According to RPBE//r²SCAN+rVV10, the etch step (*O)2(*S)SiF + HF(g) + HF(g) → (*O)(*S)SiF2 + *OH + HF(g) (HF breaking the Si-O back bond, with a second HF as the proton's relay; S in place of one of the site's O neighbours) on α-cristobalite SiO2(101) with 4.9 single Si-OH groups per nm² (cell area 1.63 nm²) (remark: not checked against measurements; a better way to the gas may need less) has a desorption energy of the volatile product of 0.33 eV.